compound	symmetry	theory	volume [Å³ per atom]
cubic PtRh₇	Fm-3m	GFN1-xTB (tight binding)	14.7